First-principles data

Calculations on Au2 Mg6 Pd1 in P-3m1 with r2SCAN meta-GGA yield a second-order elastic constant C11 of 123 GPa, a second-order elastic constant C12 of 59.6 GPa, a second-order elastic constant C13 of 27.9 GPa, a second-order elastic constant C33 of 129 GPa, a second-order elastic constant C44 of 18.1 GPa and a second-order elastic constant C14 of -12.6 GPa.

With r2SCAN meta-GGA, we obtain for Co1 Ni2 Sc2 in Immm a bulk modulus B0 of 120 GPa.

With HSE06 hybrid DFT, we obtain for ZnMn2F6 in P42/mnm a theoretical lowest direct bandgap of 4.83 eV.

With r2SCAN+U, we obtain for Na2CdMoF8 in C2/m a V/N of 14.5 Å^3/atom.

Calculations on P2 Rh2 Y1 in P4/nmm with r2SCAN meta-GGA yield a mean Bader charge on yttrium atoms of 1.78 e, a mean Bader charge on rhodium atoms of -0.46 e and a mean Bader charge on phosphorus atoms of -0.43 e.

Calculations on C1 Ga1 Ta1 Ti1 in P-6m2 with r2SCAN meta-GGA yield a real part of the dielectric function at 633 nm of 4.0 and an imaginary permittivity ε″ at 633 nm of 18.

With r2SCAN meta-GGA, we obtain for Fe1 Hf1 Rh1 Sn1 in F-43m a second-order elastic constant C11 of 239 GPa, a second-order elastic constant C12 of 131 GPa and a second-order elastic constant C44 of 92.2 GPa.

Calculations on B4 Ca2 Ir4 Rh1 in Fmmm with r2SCAN meta-GGA yield a Ca 3d contribution to N(EF) in states per eV per Ca atom of 0.17, a Rh 4d contribution to N(EF) in states per eV per Rh atom of 0.35, an Ir 5d contribution to N(EF) in states per eV per Ir atom of 0.40 and a B 2p contribution to N(EF) in states per eV per B atom of 0.33.

Calculations on B2 Mg3 O8 Pd1 in C2/m with r2SCAN meta-GGA yield a splitting of the top two valence bands of 0.30 eV.

Calculations on B1 Rh6 Sn4 in P6₃/mmc with r2SCAN meta-GGA yield a real part of the dielectric function at 633 nm of 1.2 and an imaginary permittivity ε″ at 633 nm of 27.

With r2SCAN+rVV10, we obtain for the Mössbauer signal from 99Ru nuclei in Br1 I5 Ru2 in Amm2 a ruthenium isomer shift referenced to metallic ruthenium of -0.70 mm/s, an electric quadrupole interaction parameter eQV_zz for ruthenium of 1.08 mm/s, an EFG Vzz (Ru) of 14.0 ×10²¹ V/m² and a ruthenium electric field gradient (EFG) asymmetry parameter of 0.12.

With r2SCAN+rVV10, we obtain for C10H5F4MnO2 in P-1 a second-order elastic constant C24 of 2.1 GPa, a second-order elastic constant C25 of -0.1 GPa, a second-order elastic constant C26 of 0.0 GPa, a second-order elastic constant C34 of 1.6 GPa, a second-order elastic constant C35 of -0.5 GPa and a second-order elastic constant C36 of -0.7 GPa.

Calculations on LaYCu10 in Pmmm with r2SCAN meta-GGA yield a Cu–Cu nearest-neighbor distance of 2.47 Å, a minimum Y–Cu interatomic distance of 2.87 Å and a minimum La–Cu interatomic distance of 2.95 Å.

With r2SCAN meta-GGA, we obtain for Ag1 In3 Ti2 in P4/mmm a density of states at the Fermi level of 0.54 per eV per atom.

With r2SCAN+rVV10, we obtain for Ca3 Sb2 Y1 in Immm a second-order elastic constant C11 of 78.8 GPa, a second-order elastic constant C12 of 21.7 GPa, a second-order elastic constant C13 of 23.9 GPa, a second-order elastic constant C22 of 72.2 GPa, a second-order elastic constant C23 of 20.9 GPa and a second-order elastic constant C33 of 113 GPa.

Calculations on Ni2 Sn1 Zn1 in Fm-3m with r2SCAN meta-GGA yield an average Bader volume of Ni of 12.7 Å^3, an average Bader volume of Zn of 11.8 Å^3 and an average Bader volume of Sn of 16.5 Å^3.